Simulation summary

[the study of a defect in HSE06 (with r2SCAN+rVV10's lattice and size correction)] Rb2(SH)Br in P21/m, Cl on S's site: HSE06 defect acceptor level above the VBM = 2.69 eV, deepest defect level from the nearest band edge (HSE06) = 1.86 eV, E_C − E_D of the dopant (HSE06) = 1.86 eV
[r2SCAN] YHf3N4 in P63/mmc, (10-12) surface: surface energy per unit area = 1.90 J/m²
[r2SCAN] ZrTa₂N₄ in Cmcm, neutral point defect V_N, N-rich: formation energy = 2.09 eV
[r2SCAN] Mn₄Co₅Ga in C2/m: bulk modulus K = 200 GPa
[r2SCAN+rVV10] Y₂Te₃ (yttrium sesquitelluride) in Fddd, (0 1 0)-oriented surface: semilocal electron affinity χ = E_vac − E_C = 4.27 eV, semilocal IP = 5.14 eV
[r2SCAN] Sc7ZrB24O48 in P1: volume = 11.3 A^3/atom
[r2SCAN] Mn₅Ga in C2/m, (3 1 2̄)-oriented surface: WF = 4.38 eV
[RPBE] CrSiTe₃ (chromium silicon telluride) in R3̄, (0001)-oriented surface: energy of hydrogen adsorption with the revised Perdew–Burke–Ernzerhof (RPBE) functional = 1.01 eV, energy of chlorine adsorption with the revised Perdew–Burke–Ernzerhof (RPBE) functional = 0.54 eV, ΔE_H* − ΔE_Cl* (RPBE) = 0.46 eV